formula	symmetry	case	method	remark	result
ZrPd₂Al₅	-	(100) slab, thickness ≈ 10 Å, indices referred to the ordered cell, In substituted for the outermost Al	WC	doubtful	average DOS within approximately ±0.2 eV of the Fermi level 0.425 states/eV per atom
rhombohedral Ir₃Rh₃Pt	R3̄, No. 148	(0001) slab, 8.8 Å thick film	DFT-r2SCAN	-	average DOS within approximately ±0.2 eV of the Fermi level 1.217 states/eV per atom
Nb6PtGa	I4/mmm	(100) surface, 7.1 Å film	HSE12s	-	average DOS within approximately ±0.2 eV of the Fermi level 0.900 states/eV per atom
monoclinic PtNi₆Zn₂	C2/m, No. 12	-	BEEF-vdW	-	average DOS within approximately ±0.2 eV of the Fermi level 1.151 states/eV per atom; spin polarization around the Fermi energy -56.32 %; largest single-site spin moment (m_max) 0.374 Bohr magnetons
orthorhombic Nb₂B₃	Cmcm, No. 63	(001) slab, 4.7 Å thick film	HSE12s	doubtful	average DOS within approximately ±0.2 eV of the Fermi level 0.350 states/eV per atom
Zr8Au	I4/mmm	(100) surface, 4.8 Å film	BEEF-vdW	-	average DOS within approximately ±0.2 eV of the Fermi level 1.823 states/eV per atom
Zr₃In	-	(0001) slab, approximately 10 Å thick, with Pb on the outermost In sites	HISS	-	average DOS within approximately ±0.2 eV of the Fermi level 0.997 states/eV per atom
tetragonal CaNi₄Sb₂	P4₂/mnm, No. 136	(100) slab, 11.3 Å thick film	DFT-r2SCAN	-	average DOS within approximately ±0.2 eV of the Fermi level 0.805 states/eV per atom
tetragonal V₃S₂	I4/mmm, No. 139	-	MS-B86bl	-	average DOS within approximately ±0.2 eV of the Fermi level 0.672 states/eV per atom
La₃Au₂As₄	-	(010) slab, thickness ≈ 8 Å, indices referred to the ordered cell, P substituted for the outermost As	DFT-PBEsol	-	average DOS within approximately ±0.2 eV of the Fermi level 0.273 states/eV per atom
α-CTa₂	P3̄m1, No. 164	(112̄0) slab, 7.7 Å thick film	DFT-r2SCAN	-	average DOS within approximately ±0.2 eV of the Fermi level 0.564 states/eV per atom
monoclinic Y₂Pt₂In₃	C2/m, No. 12	(110) slab, 11.9 Å thick film	DFT-HSE06	-	average DOS within approximately ±0.2 eV of the Fermi level 0.525 states/eV per atom
MgZn2Al2	I4/mmm	(100) surface, 11.6 Å film	DFT-PBEsol	doubtful	average DOS within approximately ±0.2 eV of the Fermi level 0.420 states/eV per atom
monoclinic TiWNi₂Si₂	P2₁/m, No. 11	(010) slab, 5.4 Å thick film	DFT-r2SCAN	-	average DOS within approximately ±0.2 eV of the Fermi level 0.661 states/eV per atom
monoclinic SrCuMnSe₃	P2₁/m, No. 11	(010) slab, 7.8 Å thick film	DFT-PBEsol	-	average DOS within approximately ±0.2 eV of the Fermi level 0.311 states/eV per atom; spin polarization around the Fermi energy 99.23 %; largest single-site spin moment (m_max) 3.568 Bohr magnetons
RbK2PtO4	I-4m2	(100) surface, 6.3 Å film	DFT-HSE06	-	average DOS within approximately ±0.2 eV of the Fermi level 0.679 states/eV per atom
orthorhombic Ti₃NSe	Cmcm, No. 63	(110) slab, 6.1 Å thick film	DFT-PBEsol	-	average DOS within approximately ±0.2 eV of the Fermi level 0.686 states/eV per atom
tetragonal V₄CrMn	P4/mmm, No. 123	(110) slab, 6.1 Å thick film	DFT-PBEsol	-	average DOS within approximately ±0.2 eV of the Fermi level 1.418 states/eV per atom
Ca3PtAl3Sn2	-	(10-10) film, about 12 Å thick (on the ordered crystal's own axes)	DFT-HSE06	-	average DOS within approximately ±0.2 eV of the Fermi level 0.356 states/eV per atom
CaNiSiGe2	I4mm	-	TM	-	average DOS within approximately ±0.2 eV of the Fermi level 0.323 states/eV per atom
Au2In6Sn	P-3m1	(10-10) surface, 12.1 Å film	DFT-PBEsol	doubtful	average DOS within approximately ±0.2 eV of the Fermi level 0.381 states/eV per atom
monoclinic Ag₆ZnGa₅	C2/m, No. 12	(010) slab, 8.7 Å thick film	DFT (LDA)	-	average DOS within approximately ±0.2 eV of the Fermi level 0.355 states/eV per atom
rhombohedral LaPtPdIn	R3m, No. 160	-	r²SCAN+SOC	-	average DOS within approximately ±0.2 eV of the Fermi level 0.498 states/eV per atom; Fermi-surface average of vF 5.581 10⁵ m/s
Ta3WMn2	P4/mmm	-	DFT-PBEsol	-	average DOS within approximately ±0.2 eV of the Fermi level 0.613 states/eV per atom; Voigt–Reuss–Hill shear modulus 96.92 GPa; polycrystalline Young's modulus (Hill) 258.3 GPa; elastic stiffness c11 418.8 GPa; elastic stiffness c12 184.4 GPa; elastic stiffness c13 165.3 GPa